Formula; Symmetry; Case; Functional; Remark; Surface energy γ [J m⁻²]; experiment
Ti₃B₄C; No. 166; (011̄8) facet; r2SCAN; -; 2.8; -
Hg₃V₂O₆; No. 2; (102̄) facet; r2SCAN; -; 0.3; -
Li₃Ag₂F₄; No. 166; (101̄7) facet; r2SCAN; -; 0.5; -
CuGaTeSe; Cc; (110) surface; r2SCAN+rVV10; -; 0.6; -
TlNbI3Br2Cl; P1; (211) surface; r2SCAN+rVV10; -; 0.1; -
In₆AsP₅; No. 157; (101̄0) facet; r2SCAN+rVV10; -; 0.8; -
PdSn4; Ccce; (041) surface; r2SCAN; perhaps lowered by a distortion; 0.5; -
Zn2GeSiAs4; P2221; (110) surface; r2SCAN; -; 0.7; -
HoVO4; I41/amd; (310) surface; r2SCAN+rVV10; -; 1.0; -
MnTiO4; Cmmm; (310) surface; r2SCAN+U; may be polar; 1.3; -
monoclinic gallium sesquiselenide; -; (100) facet; r2SCAN; may be polar; 0.5; -
(Se₆)(Te₃Se₃); No. 146; (022̄1) facet; r2SCAN+rVV10; -; 0.3; -
MgGeN2; I-42d; (001) surface; r2SCAN+rVV10; may be polar; 2.8; -
PdIn; Pm-3m; (111) surface; PBEsol; -; 1.1; -
WRuP; No. 62; (111) facet; r2SCAN; -; 2.2; -
Fe₂Se₃S; No. 4; (112̄) facet, without spin polarization; r2SCAN+rVV10; may be polar; 1.4; -
NaAg₃In₄S₈; No. 166; (011̄5) facet; r2SCAN; perhaps lowered by a distortion; 0.5; -
Li₃YSb₂; No. 164; (011̄1) facet; r2SCAN+rVV10; -; 0.7; -
half-Heusler TaFeSb; No. 216; (331) facet, without spin polarization; r2SCAN; may be polar; 2.4; -
titanium(IV) oxide; No. 162; (101̄1) facet; r2SCAN; -; 0.9; TiO2 (rutile, P42/mnm): mean surface energy 2.2 J/m² (surface enthalpy)
BeAl₂Se₄; No. 82; (102) facet; r2SCAN+rVV10; -; 0.8; -
PdB5P7O26; P2; (17-1) surface; r2SCAN; may be polar; 1.0; -
Fe4CoGe2; R-3m; (0001) surface; r2SCAN; -; 1.1; -
Mg₂PbN; No. 166; (0001) facet; r2SCAN; -; 0.7; -